DFT results

At the rVV10 level, I4BrCl (C2) shows a ΔEf of -0.51 eV atom⁻¹. According to OFR2, BaZnGe (barium zinc germanide) (#194) has a density of states within about 0.2 eV of the Fermi energy of 0.232 states/eV per atom. According to r²SCAN+D3(BJ)-ATM, MgCdHg₂Se₄ (magnesium cadmium mercury selenide) (#6) has a ΔEf of -0.66 eV atom⁻¹. At the r2SCAN level, C6 Si1 Sn3 (#160) shows a lowest q = 0 optical phonon frequency ν_opt (minus sign if imaginary) of 45.22 1/cm.